First-principles data

Formula; Space group; System; Functional; Remark; Result
SrCaAs2O7; C2; start: r²SCAN; G₀W₀@r2SCAN; -; "lowest direct E_g^QP (G0W0 from r2SCAN) 6.93 eV; E_g,dir − E_g (G0W0 on r2SCAN) 0.06 eV"
La2YbNi2; Cmmm; -; r2SCAN meta-GGA; -; formation energy -0.22 eV atom⁻¹
AgBr2; C2/m; -; DFT-LDA; -; formation energy -0.21 eV atom⁻¹
CrB-type LaGa; Cmcm; -; r2SCAN+rVV10; the magnetic order is undecided; "largest atomic magnetic moment 0.04 μ_B; magnetization 0.02 T; magnitude of the spin polarization at the Fermi level 47 %; ferromagnetic stabilization energy relative to the lowest competing magnetic order 1 meV per magnetic atom"
BaGa2Se4; Cccm; -; r2SCAN+rVV10, averaged at 300 K; -; direction-averaged hole mass 1.00 m_0
AgI3; C2; -; r2SCAN+rVV10; -; mean atomic volume 37.0 Å³ per atom
Ba3CaB8S16; P422; temperature: 300; Boltzmann equation in PET-MAD, on a structure that the potential relaxed and DFT didn't; -; "off-diagonal share of the lattice thermal conductivity at 300 K in an MLIP-based BTE calculation 7 %; proportion of heat-carrying phonon scattering due to 4-phonon interactions at 300 K (Peierls-Boltzmann equation, machine-learning force field) 6 %; phonon mean-free-path at a normalised accumulated thermal conductivity of 0.5 at 300 K (Peierls–Boltzmann equation, ML interatomic potential) 11.2 nm"
KClO3; Pnma; -; the Bethe-Salpeter equation (on r2SCAN's bands, from G0W0's gap); -; calculated lowest dipole-allowed excitonic transition energy (using the G_0W_0 gap) 6.93 eV
Ni3Pd3SnTe2; I4mm; -; r2SCAN meta-GGA; -; mean atomic volume 17.3 Å³ per atom
Pb3TeSe2; P-3m1; -; r2SCAN+rVV10; -; static k value 228.1
Ba2ZnSi3; Imm2; -; r2SCAN+rVV10; -; "ρ 4.59 g cm⁻³; cohesive energy E_c 3.94 eV atom⁻¹; N(E_F) 0.31 per eV per atom"
CuAuI2; Cccm; -; r2SCAN+rVV10; -; static k value 5.9
Ni7CuP16; P-1; -; r2SCAN, Reuss's bound at 300 K; -; r2SCAN Reuss-averaged bulk modulus at 300 K 95.4 GPa
hexagonal La2O2S; -; gap: HSE06, wavelength: 532, thickness: 500; r2SCAN+rVV10 with independent particles and HSE06's gap, where absorption reaches 1 per μm; by direct transitions alone, 0.53 eV above the indirect gap; absorption onset (α = 1 μm⁻¹) 4.66 eV
cotunnite-type SnCl2; Pnma; -; r2SCAN+rVV10; -; "lowest optical phonon frequency at Γ 17 1/cm; ω_max(Γ) with LO–TO splitting 260 1/cm"
Sr2SnSe3; Imm2; -; PBEsol, on the structure from r2SCAN+rVV10, of the electrons alone, at long wavelengths; -; "n (PBEsol) 2.828; Δn (PBEsol) 0.276"
ScHf2Ti5N8; I4/mmm; wavelength: 633, thickness: 10; PBEsol, from the optical spectrum; -; ω_p,intra 6.38 eV
Cs3CdIn8; I-4m2; -; r2SCAN+rVV10; -; "maximum plasma frequency over all directions 2.57 eV; difference between the maximum and minimum plasma frequencies 1.75 eV"
K3AcI6; R-3; -; r2SCAN+rVV10; -; formation energy -1.69 eV atom⁻¹
LaOs2B2; Fddd; -; r2SCAN+rVV10; -; "ρ 11.77 g cm⁻³; decomposition energy (negative if stable) -62 meV/atom; cohesive energy E_c 7.30 eV atom⁻¹; N(E_F) 0.31 per eV per atom"
TlMg2TaO6; R3; -; r2SCAN meta-GGA; -; mean atomic volume 11.6 Å³ per atom
ZnSb2O4; P42/mbc; -; HSE06 hybrid DFT; -; calculated bandgap 3.62 eV
In2Sn17; C2; -; r2SCAN meta-GGA; -; formation energy 0.06 eV atom⁻¹
Li6CaCu; P4/mmm; -; r2SCAN meta-GGA; -; mean atomic volume 21.0 Å³ per atom
Cu3Ga3Se4Br4; I222; -; HSE06 hybrid DFT; -; calculated min. direct gap 2.04 eV
Ac4O5Te; P-3m1; -; HSE06 hybrid DFT; -; "calculated min. direct gap 1.92 eV; ρ 8.70 g cm⁻³; decomposition energy (negative if stable) 76 meV/atom"
CuHgTaTe4; I-4; -; r2SCAN+rVV10; -; mean atomic volume 31.8 Å³ per atom
Ti3Tc2Ag7; P4/mmm; -; r2SCAN meta-GGA; -; r2SCAN resistivity of a square wire of width 8 nm at 300 K 29.1 μΩ cm
Y2SiCl2; R-3m; temperature: 600, bands: hse06, carriers: electrons, doping: 20; AMSET (r2SCAN's bands fitted to HSE06's, with spin-orbit coupling); -; "AMSET-calculated thermoelectric power at an electron density of 10²⁰ cm⁻³ and 600 K -268 μV/K; AMSET-calculated power factor (PF) at 600 K, maximised over electron concentration 124.0 μW/(cm K²); maximum figure of merit zT under electron doping at 600 K using an assumed lattice thermal conductivity 2.10"
BaLa2BeO5; I4/mcm; -; DFT (PBEsol); -; static k value 26.0
K3NaAu2As2; P21/m; gap: HSE06, wavelength: 1550, thickness: 500; r2SCAN+rVV10 with independent particles and HSE06's gap, at long wavelengths; -; "index of refraction n(λ → ∞) at the independent-particle level 2.83; long-wavelength birefringence in the independent-particle approximation 0.796"
Mo2CF2; P-3m1; -; HSE06 hybrid DFT; -; calculated min. direct gap 0.91 eV